{"compound": "MgTe", "space_group": "I4/m", "method": "r²SCAN+rVV10", "remark": "elastically unstable", "stiffness matrix element C16 [GPa]": -4.0}